Computed values

Task: estimate the r²SCAN+rVV10 shifted to the HSE06 gap result for cubic CuRb2AsCl6 [Fm-3m].
Answer: direct absorption at 589 nm 0.00 per μm and efficiency of an ideal solar cell 0.5 μm thick by direct absorption 3.7 %

Task: estimate the r²SCAN+rVV10 shifted to the HSE06 gap result for tetragonal Rb2IBr3 [P42/nmc].
Answer: direct absorption at 589 nm 0.00 per μm and efficiency of an ideal solar cell 0.5 μm thick by direct absorption 17.5 %